At the r²SCAN+rVV10 level, an F atom (bonded to P of the surface) of reacted F2 (split into F (on P) and F (on In)) on bare InP(110) (coverage 0.68 per nm²) (remark: other products may be lower) shows a bond length F-P (to the surface) of 1.62 Å and a height above the adsorbate-free surface's top heavy atom of 0.9 Å.